DFT results

Within r2SCAN, Zn16GaZr18N36 (P3m1) is found to have a net magnetic moment of 0.0 μB per atom.
Within r2SCAN+rVV10, Cd(NH3)2Cl2 (C2/m) is found to have a net magnetic moment of 0.0 μB per atom.
Within r2SCAN, Ba3Lu4O9 (R3) is found to have a net magnetic moment of 0.0 μB per atom.
Li6MgHf2Zr2N8 (R-3m) was studied in r2SCAN, where its net magnetic moment equals 0.0 μB per atom.
Within r2SCAN, CuAsF6 (R-3) is found to have a net magnetic moment of 0.0 μB per atom.
Li3B13N13 (Pm) was studied in r2SCAN+rVV10, where its net magnetic moment equals 0.0 μB per atom.
CsY14Ge12Te2 (Immm) was studied in r2SCAN, where its net magnetic moment equals 0.0 μB per atom.
LiYTe5 (Cmcm) was studied in r2SCAN, where its net magnetic moment equals 0.0 μB per atom.